an isolated pair of neutral K and Ni atoms, lowest electronic state found, relative to the separate atoms; scalar-relativistic ωB97M-V (remark: not checked against measurements); interaction energy (1.8 Å apart) 1.373 eV; interaction energy (2 Å apart) 0.339 eV; interaction energy (2.2 Å apart) -0.543 eV
free pair of neutral oxygen and cadmium atoms, lowest electronic state found, relative to the separated-atom limit; scalar-relativistic r2SCAN (remark: not checked against measurements); interaction energy (1.1 Å apart) 33.20 eV; interaction energy (1.2 Å apart) 19.59 eV; interaction energy (1.3 Å apart) 10.99 eV; interaction energy (1.4 Å apart) 5.635 eV; interaction energy (1.5 Å apart) 2.383 eV; interaction energy (1.6 Å apart) 0.502 eV